Tersoff (force field) run on GeSi5 (Imm2, No. 44), +3% [001] uniaxial strain finished: volume = 20.6 Å³ per atom
LDA run on Nb3S5Te (Cm, No. 8) (remark: doubtful: it includes the strain energy of another functional's geometry) finished: formation energy = -1.16 eV per atom
r2SCAN+D3(BJ)-ATM run on Ga2CuTi2Zr (I4/mmm, No. 139) finished: volume = 15.8 Å³ per atom
HSE12 run on WPdNi4 (F-43m) finished: volume = 11.6 Å³ per atom
HSE06 run on Hg4CdMg2S7 (R3m, No. 160), (0001) biaxial strain, ε∥ = +1.5%, ε⊥ = 0 finished: calculated band gap = 1.05 eV
PBEsol run on Sn2V6O (P-3m1, No. 164) finished: volume = 13.7 Å³ per atom
PBEsol run on rock-salt NbC (Fm-3m, No. 225), (110) in-plane biaxial strain of -1% finished: electron-phonon coupling constant λ = 0.777, electrons' mean free path at 300 K = 4.366 nm [lab value: unstrained NbC (Fm-3m): electron–phonon coupling constant = 0.72]
r2SCAN run on chalcopyrite ZnSnN2 (I-42d), +2% uniaxial strain along [001] finished: calculated band gap = 0.35 eV
PBEsol run on Ga4ScLa (P6/mmm, No. 191) finished: volume = 19.6 Å³ per atom
PBEsol run on SnPbSSe (R3m, No. 160), at p = 1.5 GPa (remark: without LO-TO splitting) finished: highest zone-center phonon frequency = 191 cm⁻¹
Stillinger-Weber (force field) run on ZnHg2Cd2S5 (I-4m2, No. 119), (001) biaxial strain, ε∥ = -1.5%, ε⊥ = 0 finished: energy relative to the unstrained cell = 5.464 meV/atom, mean in-plane stress, positive in tension = -2.520 GPa
HSE06 run on Pd7Ti (I4/mmm, No. 139) (remark: without LO-TO splitting) finished: highest zone-center phonon frequency = 226 cm⁻¹
MS2 run on K2Zn2PAs (P-6m2) finished: formation energy = -0.43 eV per atom
r2SCAN run on CuFr5O2Te (P4/mmm, No. 123), (110) in-plane biaxial strain of -3% (remark: without LO-TO splitting) finished: highest zone-center phonon frequency = 627 cm⁻¹
BEEF-vdW run on Cu3Sc4 (R-3m, No. 166), using the Sc4Ir3 cell parameters finished: density of states within about 0.2 eV of the Fermi level = 1.032 states/eV per atom
PBEsol run on SnSi6C7 (R3m) finished: long-wavelength refractive index (mean over directions) = 2.749, birefringence (extraordinary less ordinary index) = 0.085
PBEsol run on CuZnGaSe3 (Cm) finished: formation energy = -0.51 eV per atom
HSE06 run on AuNi2ZnN (P4/mmm, No. 123) finished: lowest optical phonon at the zone centre (negative if imaginary) = 51.20 cm⁻¹
HSE06 run on Zn2Ga2O5 (R3m), -1.5% biaxial strain in the (10-10) plane finished: lattice constant a = 3.212 Å, lattice constant c = 33.16 Å, density = 5.988 g/cm³, mean distance to the nearest neighbour = 1.938 Å, shortest distance from O to its first shell of neighbours = 1.838 Å, longest distance from O to its first shell of neighbours = 2.113 Å
DD-r2SCANH run on YInNb2O8 (P2) finished: calculated band gap = 5.45 eV
r2SCAN run on Ge3As4 (P-43m, No. 215), using the Sn3As4 cell parameters (remark: doubtful: the gap is so narrow that the bands may be crossed or inverted) finished: calculated smallest direct gap = 0.069 eV
PBEsol run on MgTaRh2 (P4/mmm) finished: lowest optical phonon at the zone centre (negative if imaginary) = 108.2 cm⁻¹
MACE-MPA-0 (machine-learned potential) run on chalcopyrite AgGaS2 (I-42d), +2.4% uniaxial strain along [110], other dimensions held finished: lowest optical phonon at the zone centre (negative if imaginary) = 42.01 cm⁻¹
HSE06+D3(BJ) run on GaAl2InTeSe3 (Cm, No. 8) (remark: doubtful) finished: mean electron effective mass = 0.34 electron masses